Simulation summary

DFT-r2SCAN run on Al7BN8 (Cm), Ba on Al's site, an ordered alloy, on the 4b site with 4 N neighbours at a mean 1.90 Å finished: barium Bader net charge at a total defect charge of +3 = 1.35 e, barium Bader net charge at a total defect charge of +2 = 1.33 e, barium Bader net charge at a total defect charge of -1 = 1.31 e
r2SCAN+rVV10 run on BiSbTe3 (P2/m), substitutional barium impurity at the bismuth site (BaBi), alloy with an ordered atomic arrangement finished: barium Bader net charge at a total defect charge of -1 = 1.34 e
DFT-r2SCAN run on ferroelectric LiTaO3, substitutional barium impurity at the lithium site (BaLi) finished: barium Bader net charge at a total defect charge of +1 = 1.50 e